Computed values

compound & space group & functional & remark & result \\
\hline
Pt₃Se₄S₂ & C2/m & rVV10 & - & modulus of rigidity (Hill average) 31.10 GPa; E_VRH 77.87 GPa; largest normal-mode wavenumber at the simulation cell's Brillouin-zone center 290.7 cm-1; Hill-averaged Poisson ratio 0.252 \\
Mo₄RuAlN₂ & P-6m2 & PET-MAD-S 1.6 (machine-learned potential) & - & modulus of rigidity (Hill average) 97.76 GPa; E_VRH 257.4 GPa; single-crystal elastic constant C11 374.0 GPa; single-crystal elastic constant C12 144.1 GPa; single-crystal elastic constant C13 150.4 GPa; single-crystal elastic constant C33 477.8 GPa \\
Na₂Tl₂Se₅S & Cm & PET-MAD-S 1.6 (machine-learned potential) & doubtful: it relaxed to a cell whose proportions differ from the given one's by over 8% & modulus of rigidity (Hill average) 9.59 GPa; E_VRH 24.49 GPa; largest normal-mode wavenumber at the simulation cell's Brillouin-zone center 338.6 cm-1; Hill-averaged Poisson ratio 0.276; longitudinal sound velocity v_l (polycrystalline) 2.478 km s⁻¹; shear sound speed (polycrystalline) 1.378 km s⁻¹ \\
Ba₂SrCaS₄ & Cmmm & PBEsol & - & modulus of rigidity (Hill average) 29.85 GPa; E_VRH 74.83 GPa; largest normal-mode wavenumber at the simulation cell's Brillouin-zone center 262.4 cm-1; enthalpy of mixing ΔH_mix from the Cmmm end members Sr₃CaS₄ and Ba₃CaS₄ 36.44 meV per atom; Hill-averaged Poisson ratio 0.254; longitudinal sound velocity v_l (polycrystalline) 4.832 km s⁻¹ \\